First-principles data

crystal & theory & remark & result \\
\hline
amorphous Al0.7P0.3O1.8 on GaN & r2SCAN & a learned potential made the glass & ρ (insulator) 2.42 g cm⁻³; insulator ε_∞ 2.25 \\
TiNiSn(110) on ZnAl2O4(110) & r²SCAN+rVV10 & - & interfacial work of separation 2.20 J/m^2; shortest nearest-neighbor distance across the interface 1.83 Å; dipole potential step across the interface -0.428 eV \\